Simulation summary

triclinic CrMgO3 [P-1]; r2SCAN+U; elastic constant (C11): 340 GPa; elastic constant (C12): 146 GPa; elastic constant (C13): 100 GPa; elastic constant (C22): 322 GPa; elastic constant (C23): 94.6 GPa; elastic constant (C33): 283 GPa
RbK2LaCl6 [R3]; r2SCAN+rVV10; electrons per atom (filled shells, Rb 4p): 6.0; band centre from the valence band top (filled shells, Rb 4p): -7.99 eV; electrons per atom (filled shells, K 3p): 6.0; band centre from the valence band top (filled shells, K 3p): -10.76 eV; electrons per atom (filled shells, La 5d): 1.5; electrons per atom (filled shells, La 4f): 0.2
monoclinic Bi2CeRb3S6 [C2/m]; r2SCAN+rVV10; net moment: 0.1 μB per atom
tetragonal AlAuFe2 [P4mm]; r²SCAN; mean Bader charge (Fe): -0.13 e; mean Bader charge (Au): -1.36 e; mean Bader charge (Al): 1.61 e
orthorhombic Rh2Sn7Sr3 [Cmmm]; r²SCAN; states at the Fermi level per eV per atom of its element (Sr 4d): 0.37; states at the Fermi level per eV per atom of its element (Rh 4d): 0.60; states at the Fermi level per eV per atom of its element (Sn 5s): 0.075; states at the Fermi level per eV per atom of its element (Sn 5p): 0.44
orthorhombic LaO8Sr3V2 [Amm2]; r2SCAN+U; electron mass (along a): 1.1 m_e; electron mass (along b): 1.5 m_e
paracelsian (barium aluminosilicate); r²SCAN; calculated least direct gap: 5.58 eV
tetragonal Mn4Pt15Sn [P4/mmm]; r²SCAN; states at Fermi level with spin-orbit coupling: 0.71 per eV per atom